Calculated properties

Q: What does r2SCAN give for MgSn(AsO4)2 (space group C2/m)?
A: The electron effective mass for density of states calculations is 0.40 mₑ, the effective density of states in the conduction band at room temperature is 6.3e+18 cm⁻³, the spacing of the two lowest CBs is 2.68 eV, the effective hole mass is 2.4 mₑ, the hole DOS mass m$_{dh}$ is 5.3 mₑ and the 300 K effective density of valence-band states N$_{V}$ is 3e+20 cm⁻³.

Q: What does r2SCAN+rVV10 give for Np$_{2}$MgCs$_{2}$Se$_{6}$ (space group C2/m)?
A: The electron effective mass for density of states calculations is 15 mₑ, the effective density of states in the conduction band at room temperature is 1.4e+21 cm⁻³, the E(next same-spin CB) − E(lowest CB) is 0.02 eV, the effective hole mass is 10 mₑ, the hole DOS mass m$_{dh}$ is 8.3 mₑ and the 300 K effective density of valence-band states N$_{V}$ is 6e+20 cm⁻³.

Q: What does r2SCAN+rVV10 give for C$_{6}$H$_{16}$N$_{2}$O$_{6}$P$_{2}$Pb (space group C2/c)?
A: The electron effective mass for density of states calculations is 3.4 mₑ, the effective density of states in the conduction band at room temperature is 1.6e+20 cm⁻³, the spacing of the two lowest CBs is 0.23 eV, the effective hole mass is 2.9 mₑ, the hole DOS mass m$_{dh}$ is 3.2 mₑ and the 300 K effective density of valence-band states N$_{V}$ is 1.4e+20 cm⁻³.

Q: What does r2SCAN give for CdBaB$_{2}$O$_{5}$ (space group C2)?
A: The electron effective mass for density of states calculations is 0.56 mₑ, the effective density of states in the conduction band at room temperature is 1e+19 cm⁻³, the spacing of the two lowest CBs is 2.66 eV, the effective hole mass is 3.4 mₑ, the hole DOS mass m$_{dh}$ is 5.4 mₑ and the 300 K effective density of valence-band states N$_{V}$ is 3.2e+20 cm⁻³.

Task: estimate the r2SCAN result for InB$_{3}$O$_{6}$ (space group Ibam).
Answer: electron effective mass for density of states calculations 0.64 mₑ, effective density of states in the conduction band at room temperature 1.3e+19 cm⁻³, spacing of the two lowest CBs 1.98 eV, effective hole mass 1.9 mₑ, hole DOS mass m$_{dh}$ 2.4 mₑ and 300 K effective density of valence-band states N$_{V}$ 9.3e+19 cm⁻³

Q: What does r2SCAN give for IrK$_{3}$O$_{5}$ (space group P3$_{1}$21)?
A: The electron effective mass for density of states calculations is 8.0 mₑ, the effective density of states in the conduction band at room temperature is 5.7e+20 cm⁻³, the E(next same-spin CB) − E(lowest CB) is 0.00 eV, the effective hole mass is 19 mₑ, the hole DOS mass m$_{dh}$ is 9.8 mₑ and the 300 K effective density of valence-band states N$_{V}$ is 7.7e+20 cm⁻³.

Task: estimate the r2SCAN result for yttrium disulfide (space group C2/m).
Answer: electron effective mass for density of states calculations 0.59 mₑ, effective density of states in the conduction band at room temperature 1.1e+19 cm⁻³, spacing of the two lowest CBs 1.07 eV, effective hole mass 1.3 mₑ, hole DOS mass m$_{dh}$ 3.1 mₑ and 300 K effective density of valence-band states N$_{V}$ 1.4e+20 cm⁻³

Task: estimate the r2SCAN+U result for NiGdKO$_{3}$ (space group Cmcm).
Answer: electron effective mass for density of states calculations 9.0 mₑ, effective density of states in the conduction band at room temperature 6.8e+20 cm⁻³, E(next same-spin CB) − E(lowest CB) 0.00 eV, effective hole mass 4.9 mₑ, hole DOS mass m$_{dh}$ 10 mₑ and 300 K effective density of valence-band states N$_{V}$ 8.5e+20 cm⁻³